| Compound | Symmetry | Case | Theory | Remark | Result |
|---|---|---|---|---|---|
| HNMe2 adsorbed on a free monolayer of MoSe2 | - | intact molecule, surface coverage 0.66 nm^-2 | HSE06-D3//r2SCAN+rVV10 | not checked against measurements | adsorption energy (negative if bound) -0.48 eV |
| beta-Si$_{3}$N$_{4}$ | #176 | vanadium dopant on a silicon site, defect charge +1, conc. 1E20 cm-3, w/o free-carrier scattering, directional avg. | HSE06 (partly with r2SCAN force constants) + T-matrix and Boltzmann transport | the same calculation in r2SCAN missed its lab check on dopants that give free carriers; the defect's scattering is probably a little low; this method makes the pure crystal's conductivity far too high | added thermal resistivity at 300 K 3.1 m K/kW |
| cubic InP | #216 | complex of a silicon dopant on an indium site and antisite phosphorus on the indium sublattice (Si$_\text{In}$–P$_\text{In}$), charge +2, spin 1/2, about Cs symmetry, nucleus: P with 1 P at 2.25 Å and 3 In at 2.63 to 2.66 Å, 4.29 Å from the atom with the most spin | DD-PBE0 on HSE06 geometries | the isotropic part lacks core polarization | isotropic ³¹P hyperfine coupling a 74.7 MHz; axial ³¹P hyperfine coupling b (A∥ = a + 2b) 23.6 MHz |
| paratellurite (TeO$_{2}$) | - | calcium dopant on a tellurium site (Ca$_\text{Te}$) | r2SCAN | - | distance from the Ca atom to its nearest neighbour, O (charge 0) 2.27 Å; displacement of the Ca atom from the lattice site (charge 0) 0.46 Å; distance from the Ca atom to its nearest neighbour, O (charge -2) 2.26 Å; displacement of the Ca atom from the lattice site (charge -2) 0.37 Å |
| thermal ALD of TiSi with Ti(C$_{6}$H$_{6}$)$_{2}$ precursor followed by SiH$_{3}$Cl co-reactant on TiSi(210) (Si termination, cell with b < c < a) | - | doses: 10 Pa for 2 s then 100 Pa for 10 s, with 5 s purges | a mean-field microkinetic model on optB88-vdW//rev-vdW-DF2 (worse than guessing on published processes) | this model missed its lab check; the model has no sink for the precursor's carbon, so any that stays limits growth; no growth of TiSi, with solid SiC favoured; that may be false, as this functional puts deposition too far uphill | net Si growth per cycle (100 °C) 0.00 atoms/nm²; net Ti growth per cycle (100 °C) 0.00 atoms/nm²; net Si growth per cycle (200 °C) 0.00 atoms/nm²; net Ti growth per cycle (200 °C) 0.00 atoms/nm²; net Si growth per cycle (300 °C) 0.0071 atoms/nm²; net Ti growth per cycle (300 °C) 0.00 atoms/nm² |
| CrO$_{2}$Cl$_{2}$ + HI → CrO$_{2}$ClI + HCl (gas-phase protonolysis) | - | - | PW6B95-D3(BJ)//ωB97X-D3(BJ) | the same calculation in ωB97M-V missed its lab check on activation energies | activation enthalpy at 298 K (from separated reactants, singlet path) 69.7 kJ/mol |
| CdSe | #186 | wurtzite-type, stretched along [0001] with transverse and shear stresses relaxed to zero | r2SCAN | - | distance between the Cd-Se neighbours that the load stretches most (at 0% tensile strain) 2.659 Å; distance between the Cd-Se neighbours that the load stretches most (at 1% tensile strain) 2.666 Å; distance between the Cd-Se neighbours that the load stretches most (at 2.5% tensile strain) 2.678 Å; distance between the Cd-Se neighbours that the load stretches most (at 5% tensile strain) 2.701 Å; distance between the Cd-Se neighbours that the load stretches most (at 7.5% tensile strain) 2.735 Å; distance between the Cd-Se neighbours that the load stretches most (at 10% tensile strain) 2.776 Å |
| F-doped silicon oxide (SiOF) with 7 at.% F (amorphous Si$_{36}$F$_{8}$O$_{68}$ model) | - | reaction Si-F + H2S → Si-SH + HF of one molecule with one Si-F bond, at one typical bond of length 1.58 Å, where the Si under attack is bound to F at 1.58 Å and three O at 1.60, 1.62 and 1.62 Å, and the departing F to 1 Si | r2SCAN+rVV10 | this method missed its lab check on reaction energies; the glass is a bond-switching model | free energy of reaction (each gas at 1 bar, with the by-product removed to the gas, 25 °C) 1.17 eV; free energy of reaction (each gas at 1 bar, with the by-product removed to the gas, 400 °C) 1.21 eV; free energy of reaction (each gas at 1 bar, with the by-product removed to the gas, 900 °C) 1.25 eV |
| TaSi$_{2}$ | #180 | suspended 1.07 nm diameter [2$\bar{1}$$\bar{1}$0]-oriented nanowire, Ta$_{10}$Si$_{20}$ per period, 30 atoms in total | PBEsol on rescaled r2SCAN geometries | not checked against measurements; partly reconstructed from the ideal cut | excess energy over the bulk crystal (0 K) 0.873 eV/atom; excess energy per nominal surface area (0 K) 2.62 J/m² |
| the reactant complex of the gas-phase insertion Ni(tmeda)Cl2 + SiF2 → Ni(SiClF2)(tmeda)Cl | - | triplet; tmeda: tetramethylethylenediamine | PW6B95-D3(BJ)//ωB97X-D3(BJ) | not checked against measurements | enthalpy at 298 K relative to the separated reactants -94.4 kJ/mol |
| wurtzite AlN with Be on 16.7% of the cation sites and Ti on 16.7% of the cation sites | - | stress-free, one quasi-random Al32Be8Ti8N48 cell, uniform polarization reversal through the layered hexagonal structure | LDA | not checked against measurements | switching barrier 98.7 meV per formula unit; energy of the reversed state relative to the start, with the dopants left in place 0.4 meV per formula unit; spontaneous polarization (half the charge switched along c) 128.4 μC/cm² |
| amorphous InGaO_x (In/Ga = 1/5) | - | O atom (bonded to 3 Ga at 1.82 to 1.98 Å), pristine structure from quench run 5 | r2SCAN with semicore states | such values missed their lab check; a learned potential made the glass | quadrupole coupling C_Q of ¹⁷O 4.71 MHz |
| amorphous InZnO_x (In/Zn = 1/2) | - | O atom (bonded to 4 In; 3.65 Å from the defect) at interstitial H (charge -1; as H on metal; nearest metals Zn at 1.6 Å, In at 1.9 Å, Zn at 2.1 Å, Zn at 2.6 Å and Zn at 3.2 Å) | LAK on r2SCAN geometries | such values missed their lab check; a learned potential made the glass; usually not the lowest form at this charge; the sign means little, as η is near 1 | quadrupole coupling C_Q of ¹⁷O -0.68 MHz |
| diamond(100)-(2×1), with one H on each dimer atom, after replacing 1.0 H per nm² by F | - | reaction H(surface) + HF(g) → F(surface) + H2(g), 1.01 nm² slab cell | r2SCAN+rVV10 | this method missed its lab check on metals | mean reaction energy (from zero up to this coverage) 0.64 eV |
| gas-phase ligand exchange Ir(cod)Cp + AlCl3 → Ir(cod)Cl + AlCpCl2 | - | cod: 1,5-cyclooctadiene | PBE0-D3(BJ)//ωB97X-D3(BJ) | not checked against measurements | reaction enthalpy at 298 K 145.5 kJ/mol |
| amorphous InGaO_x (In/Ga = 3/1) | - | In atom (bonded to 6 O; to 5 O without the defect; 3.61 Å from the defect) at interstitial H (charge -1; as H on metal; nearest metals Ga at 1.6 Å, In at 2.4 Å, In at 3.1 Å, In at 3.3 Å and Ga at 3.6 Å) | r2SCAN | such values missed their lab check, which had only other elements; a learned potential made the glass; usually not the lowest form at this charge; includes a lasting rearrangement of the glass | quadrupole coupling C_Q of ¹¹⁵In 215 MHz; field-gradient asymmetry η 0.53 |
| Zn5 cluster on Ag(111) | - | before reaction with the surface | RPBE | the same calculation in r2SCAN+rVV10 missed its lab check | energy of the heaped or upright form less the flat-lying form 0.06 eV |
| α-cristobalite SiO2(101) with 4.9 single silanols per nm² | - | band of the symmetric Ir-C stretch of CH bonded to two C and Ir (one mode per cell) at the reacting site after the step O-H* + Ir(MeCp)(chd) → O-Ir(chd)* + MeCpH (chd = 1,3-cyclohexadiene), 1.6 nm² cell | r2SCAN+rVV10 | not checked against measurements; the product may have lower forms | infrared intensity (per cell, field normal to the surface) 3.8 km/mol |
| hydroxylated α-Al2O3(1-102), with 4.1 terminal OH and 4.1 bridging OH per nm², after replacing 8.2 OH per nm² by F | - | removal of one surface atom as AlF3(g), 1.22 nm² slab cell | rev-vdW-DF2//r2SCAN+rVV10 | not checked against measurements; a rebuilt layer, which a real surface needn't reach; an upper bound; the starting surface has a lower form | removal energy (at the easiest site found, with any ligands taken from the surface) 4.64 eV |
| H interstitial close to the Si(001)/SiO$_{2}$ interface | - | interface 1, 0.6 Å deep in a-SiO$_{2}$, charge +1 with 2 Si neighbours, charge -1 with 1 Si neighbours, Fermi energy at the silicon valence-band top, H$_{2}$-molecule reservoir | HSE06 | one site in one model; its rebonding leaves an atom further out short of a bond; not checked against measurements | formation energy (charge 0) 1.32 eV |
| CH$_{3}$CH(CH$_{3}$)NH$_{2}$* dissociating to CH$_{3}$CH(CH$_{3}$)NH* + H* on Al/Cu-terminated θ-CuAl$_{2}$(101) | - | - | rev-vdW-DF2 | - | N-H distance in the transition state (breaking bond) 1.67 Å; magnitude of the transition state's imaginary frequency (rigid slab) 952 cm-1; net Bader charge on the adsorbate in the transition state -0.71 e; zero-point correction to the forward barrier -0.25 eV |
| gas-phase oxidative addition RhCp + PH3 → RhH(PH2)Cp | - | - | collision theory for hard spheres 5 Å across | not checked against measurements; no saddle was found, and the real rate may be far lower; needs a change of spin, so may be far slower; may be far slower at low pressure | log10 of an upper bound on the rate constant in cm³ molecule⁻¹ s⁻¹ (100 °C, singlet path, high-pressure limit) -9.4; log10 of an upper bound on the rate constant in cm³ molecule⁻¹ s⁻¹ (200 °C, singlet path, high-pressure limit) -9.3; log10 of an upper bound on the rate constant in cm³ molecule⁻¹ s⁻¹ (300 °C, singlet path, high-pressure limit) -9.3; log10 of an upper bound on the rate constant in cm³ molecule⁻¹ s⁻¹ (400 °C, singlet path, high-pressure limit) -9.3 |
| zinc-blende AlP | F-43m | I on P's site | G₀W₀@r2SCAN + r2SCAN relaxation energies | a charge may not be stable; not converged with the cell's size; not checked against measurements | transition level above valence band (+2/+1) 2.07 eV; transition level above valence band (+1/0) 2.30 eV |
| Ca-substituted Ruddlesden-Popper Sr$_{4}$Ti$_{3}$O$_{10}$ (1 Ca on Sr sites per 2 f.u.) | - | zero-stress equilibrium, P1 structure, high-symmetry RP parent axes a ≤ b | PBEsol on r2SCAN+rVV10 geometries | not checked against measurements | mean Born effective charge of Ti along a 7.09 e; mean Born effective charge of Ti along b 7.07 e; mean Born effective charge of Ti along c 6.19 e; mean Born effective charge of O along a -3.11 e; mean Born effective charge of O along b -3.11 e; mean Born effective charge of O along c -2.92 e |
| loss of H from cyclo[CH$_{2}$CHCHCHCHCH](a) to yield C$_{6}$H$_{6}$(a) + H(a) on Rh(100) | - | - | rev-vdW-DF2 | not checked against measurements | reaction energy (each species adsorbed separately) -0.82 eV |
| 4H-SiC | P63mc | Al on Si's site next to interstitial F, on the hexagonal site of Si, net spin 0 μB at charge 0 and 1 μB at charge -1, in a metastable form at charge 0 | HISS | one charge is never the lowest (negative U); one vibration describes it poorly; from an extrapolated curve; such values missed their lab check | Huang Rhys factor (charge -1, from the geometry of charge 0) 110 |
| pristine Pt(111) | - | band of the antisymmetric Ru-O stretch of O bonded to Pt and Ru (one mode per cell) at the reacting site after the step RuO4 → RuO3* + O*, 1.1 nm² per periodic cell | r2SCAN+rVV10 | such values missed their lab check in r2SCAN+rVV10; the product may have lower forms | harmonic wavenumber 715 cm-1 |
| TS2 for cleavage of the Zr–O bond of the ZrO$_{2}$ model cluster Zr(OH)$_{3}$-OZr(OH)$_{3}$ by HF in water | - | no further explicit waters, etchant at 1 mol/L, a path on which the metal first binds the new group; at this point: H transfer | B3LYP-D4/C-PCM | - | Zr-O distance (bond to the leaving group) 2.170 Å; magnitude of the imaginary frequency 1230 cm-1 |
| ordered Ga$_{0.25}$Al$_{0.75}$P | #215 | interstitial molybdenum (Mo$_\text{i}$), ordered alloy, chemical potentials referenced to the elemental phases | r2SCAN with HSE06 band edges | a lower state may be missing; not checked against measurements | formation energy with Fermi level in mid gap 2.99 eV; most stable charge with Fermi level in mid gap 1 e |
| conversion of adsorbed CHCHCHCHCCH$_{2}$C and adsorbed oxygen into adsorbed CHCCHCHCCH$_{2}$C and adsorbed OH on Ir(100) | - | - | harmonic transition-state theory on RPBE//rev-vdW-DF2 | - | log10 of the forward rate constant in s⁻¹ (200 °C, per site at unit coverages) -0.9; log10 of the forward rate constant in s⁻¹ (300 °C, per site at unit coverages) 1.6; log10 of the forward rate constant in s⁻¹ (400 °C, per site at unit coverages) 3.3; log10 of the backward rate constant in s⁻¹ (300 °C, per site at unit coverages) -4.3 |
| Si(100)-(2×1), with one H on each dimer atom | - | Cl atom (bonded to Mo; Cl-Mo 2.25 Å; one of 2 alike) of intact adsorbed MoOCl4, coverage 0.85 per nm² | PBEsol ΔSCF on r2SCAN+rVV10 geometries | its lab check passed, but had no case like this; partly dissociated, with a bond stretched by over 18%; at best metastable, as a reacted form is lower; a bond of the surface opens; less sure, as electrons probably drifted into a level that the hole pulls down | core-level Cl 2p3/2 binding energy (from the vacuum level of the adsorbate-free surface, calibrated to one measured line) 203.49 eV |
| amorphous In-Ga-Zn oxide (In:Ga:Zn = 4:1:1) | - | O atom (bonded to 3 In and 1 Zn; 3.64 Å from the defect) at an O vacancy (charge +2; the missing O was bonded to 2 In and 1 Ga; nearest metals Ga at 2.2 Å, In at 2.3 Å, In at 2.4 Å, Zn at 3.0 Å and In at 3.0 Å) | LAK on r2SCAN geometries | such values missed their lab check; a learned potential made the glass; includes a lasting rearrangement of the glass | quadrupole coupling C_Q of ¹⁷O 2.85 MHz |